First-principles data

| Crystal | Symmetry | System | Method | δ(Ru) relative to metallic Ru [mm/s] | Quadrupole coupling eQV_zz at the Ru site [mm/s] | Principal EFG component V_zz at the Ru site [×10²¹ V/m²] | Electric field gradient asymmetry η at the ruthenium nucleus |
|---|---|---|---|---|---|---|---|
| orthorhombic IrRuFe14 | Cmmm | 99Ru Mössbauer parameters | r²SCAN | -0.09 | 0.27 | 3.43 | 0.26 |
| CoRuF5 | C2/c | 99Ru Mössbauer spectrum | r²SCAN | -0.79 | -1.45 | -18.7 | 0.33 |
| Zr3RuGa3Ge2 | P-62m | 99Ru Mössbauer spectrum | r²SCAN | -0.26 | 0.16 | 2.12 | 0.00 |
| orthorhombic Zn6RuMg5 | Cmmm | 99Ru Mössbauer parameters | r²SCAN | -0.59 | 0.17 | 2.22 | 0.30 |